Compound	Symmetry	Case	Functional	DOS within ~0.4 eV of E$_F$ [states/eV per atom]	Spin polarisation of the electronic states near the Fermi level [%]	Total spin magnetic moment of the cell [μ_B]	Highest spin magnetic moment among all atomic sites [μ_B]
NiFe	P$\bar{6}$m2, #187	neutral vacancy on the Fe sublattice, 36-atom simulation cell	rSCAN	0.827	-67.23	58.28	2.834